Computed values

## aqueous [As(C4H4O6)(OH)] complex, trigonal pyramidal, singlet, ligand bound by 1 alcohol O and 1 carboxyl O, protonated at alcohol O and carboxyl O; ligand, in any protonation state: L-tartrate
ωB97M-V/SMD//B3LYP-D4 with no outer waters results
HOMO level: -10.555 eV
LUMO energy (may be a diffuse state): 0.874 eV
implicit solvation energy: -112.6 kJ mol⁻¹
magnitude of the dipole moment: 4.59 D

## [Al(C2H4NO2)2(H2O)2]+ (solvent: water), octahedral, singlet, ligand bound by 2 amine N and 2 carboxyl O; ligand, in any protonation state: glycinate
ωB97M-V/SMD//B3LYP-D4 with no outer waters results
HOMO level: -10.484 eV
LUMO energy (may be a diffuse state): 0.494 eV
implicit solvation energy: -430.4 kJ mol⁻¹
total dipole moment (COM origin): 3.62 D